Calculated properties

Calculations on oxygen vacancy in amorphous In–Ga–Zn–O (In:Ga:Zn = 5:1:3) with HSE06 hybrid DFT (remark: a learned potential made the glass; not checked against measurements) yield a standard deviation over samples of the long-range migration barrier from the deepest site (charge +2) of 0.20 eV.
With HISS, we obtain for a-InGaZnO$_{4}$ containing one V_O (cooling rate = 3 K/ps) (remark: a learned potential made the glass; not checked against measurements) a standard deviation over samples of the long-range migration barrier from the deepest site (charge +2) of 0.19 eV.
Calculations on an O vacancy in amorphous In-Ga-Zn oxide (In:Ga:Zn = 10:1:1) with HISS (remark: a learned potential made the glass; not checked against measurements) yield a standard deviation over samples of the long-range migration barrier from the deepest site (charge +2) of 0.09 eV.
With HSE06 hybrid DFT, we obtain for H at an interstitial site in a-In$_{2}$O$_{3}$ (remark: a learned potential made the glass; the activation energy is too high, to judge by measurements) a standard deviation over samples of the long-range migration barrier from the deepest site (charge +1) of 0.08 eV.
With DD-PBE0, we obtain for O-site vacancy in 1:2 Ga:Zn amorphous oxide (cation atomic ratio) (remark: a learned potential made the glass; not checked against measurements) a standard deviation over samples of the long-range migration barrier from the deepest site (charge +2) of 0.27 eV.
With r2SCAN meta-GGA, we obtain for an O vacancy in amorphous In-Ga-Zn oxide (In:Ga:Zn = 4:1:1) (remark: a learned potential made the glass; not checked against measurements) a standard deviation over samples of the long-range migration barrier from the deepest site (charge +2) of 0.25 eV.
With DD-PBE0, we obtain for interstitial H in amorphous In-Ga-Zn oxide (In:Ga:Zn = 2:1:1) (remark: a learned potential made the glass; the activation energy is too high, to judge by measurements) a standard deviation over samples of the long-range migration barrier from the deepest site (charge +1) of 0.20 eV.
Calculations on interstitial H in a non-crystalline In-Ga-Zn mixed oxide (In:Ga:Zn = 1:3:6 by moles of metal) with HISS (remark: a learned potential made the glass; the activation energy is too high, to judge by measurements) yield a standard deviation over samples of the long-range migration barrier from the deepest site (charge +1) of 0.11 eV.